First-principles data

formula  space group  functional  remark  mean clamped-ion dielectric constant  orientationally averaged refractive index in the long-wavelength limit
CaZn3Se4  Amm2  DFT-PBE  doubtful  6.189  2.488